First-principles data

- Co₃Si (#194): derived from r²SCAN and from the RPA on formation and cohesion (on r²SCAN's orbitals) negative of the RPA formation enthalpy per unit volume 2.16 kJ/cm³